Computed values

Crystal  Space group  System  Functional  Remark  Result
gallium orthoniobate  C2/m  Gd-on-Nb substitution (Gd_Nb)  r2SCAN with HSE06 band edges  -  number of unpaired spins in the +3 charge state (4f electrons not counted) 1; number of unpaired spins in the +2 charge state (4f electrons not counted) 0.00; number of unpaired spins in the +1 charge state (4f electrons not counted) 1; number of unpaired spins in the 0 charge state (4f electrons not counted) 0.00; number of unpaired spins in the -1 charge state (4f electrons not counted) 1; number of unpaired spins in the -2 charge state (4f electrons not counted) 0.00
NaDySe2  R-3m  Dy self-interstitial (Dy_i)  r2SCAN+rVV10 with HSE06 band edges  further charges may be stable  number of unpaired spins in the +3 charge state (4f electrons not counted) 0.00; number of unpaired spins in the +2 charge state (4f electrons not counted) 1; number of unpaired spins in the +1 charge state (4f electrons not counted) 0.00
Ta2Pd3Se8  Pbam  Er on Pd's site, site 4g at 0.14 0.28 0  r2SCAN with HSE06 band edges  -  number of unpaired spins in the +1 charge state (4f electrons not counted) 0.00; number of unpaired spins in the 0 charge state (4f electrons not counted) 1
ClO3SeSm  Pnma, orthorhombic  Mg incorporated on the Sm sublattice  r2SCAN with HSE06 band edges  further charges may be stable  number of unpaired spins in the 0 charge state (4f electrons not counted) 1; number of unpaired spins in the -1 charge state (4f electrons not counted) 0.00
BaGeF6  R-3m  Pm on Ba's site  r2SCAN with HSE06 band edges  -  number of unpaired spins in the +1 charge state (4f electrons not counted) 0.00; number of unpaired spins in the 0 charge state (4f electrons not counted) 1; number of unpaired spins in the -1 charge state (4f electrons not counted) 0.00
orpiment (diarsenic trisulfide)  -  Pr-on-As substitution (Pr_As), site 4e at 0.1 0.31 0.23  r2SCAN+rVV10 with HSE06 band edges  further charges may be stable  number of unpaired spins in the +2 charge state (4f electrons not counted) 0.00; number of unpaired spins in the 0 charge state (4f electrons not counted) 0.00; number of unpaired spins in the -1 charge state (4f electrons not counted) 1
MgAl2TiO6  R3  Gd-on-Mg substitution (Gd_Mg)  r2SCAN with HSE06 band edges  further charges may be stable  number of unpaired spins in the +1 charge state (4f electrons not counted) 0.00; number of unpaired spins in the 0 charge state (4f electrons not counted) 1
alpha-bismuth orthotantalate  -  Sm-on-Bi substitution (Sm_Bi)  r2SCAN with HSE06 band edges  -  number of unpaired spins in the +3 charge state (4f electrons not counted) 1; number of unpaired spins in the +2 charge state (4f electrons not counted) 0.00; number of unpaired spins in the 0 charge state (4f electrons not counted) 0.00
ScAlN2  Pmc2_1  Nd-on-Sc substitution (Nd_Sc)  r2SCAN with HSE06 band edges  -  number of unpaired spins in the +1 charge state (4f electrons not counted) 1; number of unpaired spins in the 0 charge state (4f electrons not counted) 0.00
beta-RbNdMo2O8  -  vacancy on the Nd sublattice (V_Nd)  r2SCAN with HSE06 band edges  further charges may be stable  number of unpaired spins in the +1 charge state (4f electrons not counted) 2; number of unpaired spins in the 0 charge state (4f electrons not counted) 1; number of unpaired spins in the -1 charge state (4f electrons not counted) 0.00; number of unpaired spins in the -2 charge state (4f electrons not counted) 1; number of unpaired spins in the -3 charge state (4f electrons not counted) 0.00
4H-SiC  P63mc  Er on C's site, site 2a at 0 0 0.19  r2SCAN with HSE06 band edges  further charges may be stable  number of unpaired spins in the +3 charge state (4f electrons not counted) 0.00; number of unpaired spins in the +2 charge state (4f electrons not counted) 1; number of unpaired spins in the +1 charge state (4f electrons not counted) 0.00; number of unpaired spins in the -1 charge state (4f electrons not counted) 0.00
LiCuCO3  P2_1/c  Pm-on-Cu substitution (Pm_Cu)  r2SCAN with HSE06 band edges  further charges may be stable  number of unpaired spins in the +2 charge state (4f electrons not counted) 0.00; number of unpaired spins in the +1 charge state (4f electrons not counted) 1; number of unpaired spins in the 0 charge state (4f electrons not counted) 0.00
triclinic CaSi2O5  -  Er-on-Ca substitution (Er_Ca), site 2i at 0.32 0.96 0.32  r2SCAN with HSE06 band edges  -  number of unpaired spins in the +1 charge state (4f electrons not counted) 0.00; number of unpaired spins in the 0 charge state (4f electrons not counted) 1; number of unpaired spins in the -1 charge state (4f electrons not counted) 0.00; number of unpaired spins in the -2 charge state (4f electrons not counted) 1; number of unpaired spins in the -3 charge state (4f electrons not counted) 0.00
CsTmZnSe3  Cmcm  Cs-on-Tm antisite (Cs_Tm)  r2SCAN+rVV10 with HSE06 band edges  further charges may be stable  number of unpaired spins in the 0 charge state (4f electrons not counted) 0.00; number of unpaired spins in the -1 charge state (4f electrons not counted) 1; number of unpaired spins in the -2 charge state (4f electrons not counted) 0.00
BaHfSi3O9  P-6c2  Er-on-Ba substitution (Er_Ba)  r2SCAN with HSE06 band edges  -  number of unpaired spins in the +1 charge state (4f electrons not counted) 0.00; number of unpaired spins in the 0 charge state (4f electrons not counted) 1; number of unpaired spins in the -1 charge state (4f electrons not counted) 0.00
SrSiN2  P2_1/c  Sm-on-Sr substitution (Sm_Sr)  r2SCAN with HSE06 band edges  -  number of unpaired spins in the +1 charge state (4f electrons not counted) 0.00; number of unpaired spins in the 0 charge state (4f electrons not counted) 1; number of unpaired spins in the -1 charge state (4f electrons not counted) 0.00
AgSe2Tm  P2_12_12_1, orthorhombic  Fe incorporated on the Tm sublattice  r2SCAN with HSE06 band edges  further charges may be stable  number of unpaired spins in the 0 charge state (4f electrons not counted) 5; number of unpaired spins in the -1 charge state (4f electrons not counted) 4; number of unpaired spins in the -2 charge state (4f electrons not counted) 3
Sr7Hf(BO3)6  R-3  Gd on Sr's site, site 3a at 0 0 0  r2SCAN with HSE06 band edges  -  number of unpaired spins in the +1 charge state (4f electrons not counted) 0.00; number of unpaired spins in the 0 charge state (4f electrons not counted) 1; number of unpaired spins in the -1 charge state (4f electrons not counted) 0.00
ordered Ge₀.₂₅Si₀.₇₅O₂  P3₂21  holmium substituting for germanium  r2SCAN with HSE06 band edges  -  number of unpaired spins in the +3 charge state (4f electrons not counted) 2
monoclinic dysprosium(III) oxide  -  vacancy on the Dy sublattice (V_Dy), site 4i at 0.19 0 0.14  r2SCAN with HSE06 band edges  -  number of unpaired spins in the -2 charge state (4f electrons not counted) 1; number of unpaired spins in the -3 charge state (4f electrons not counted) 0.00
wurtzite aluminum antimonide  -  substitutional Sm on the Al site  r2SCAN+rVV10 with HSE06 band edges  -  number of unpaired spins in the 0 charge state (4f electrons not counted) 0.00; number of unpaired spins in the -1 charge state (4f electrons not counted) 1
sillimanite (Al2SiO5)  Pnma  Sm on Al's site, site 4c at 0.15 0.25 0.36  r2SCAN with HSE06 band edges  -  number of unpaired spins in the +1 charge state (4f electrons not counted) 1; number of unpaired spins in the 0 charge state (4f electrons not counted) 0.00; number of unpaired spins in the -2 charge state (4f electrons not counted) 0.00
BeCu2SiTe4  I-42m, tetragonal  Sm incorporated on the Cu sublattice  r2SCAN+rVV10 with HSE06 band edges  further charges may be stable  number of unpaired spins in the +2 charge state (4f electrons not counted) 0.00; number of unpaired spins in the +1 charge state (4f electrons not counted) 1; number of unpaired spins in the 0 charge state (4f electrons not counted) 0.00
Sr2TiO3F2  P4/nmm  Pr-on-Sr substitution (Pr_Sr), site 2c at 0.25 0.25 0.4  r2SCAN with HSE06 band edges  further charges may be stable  number of unpaired spins in the +1 charge state (4f electrons not counted) 0.00; number of unpaired spins in the 0 charge state (4f electrons not counted) 1